## InAl4SbAs4 [Imm2], at 6 GPa
DFT (r2SCAN) results
a-axis length: 4.024 Å
b: 20.31 Å
lattice constant c: 5.679 Å
density ρ: 4.610 g cm⁻³
average nearest-neighbour interatomic distance: 2.438 Å
mean In-site bond distance (CN = 4): 2.637 Å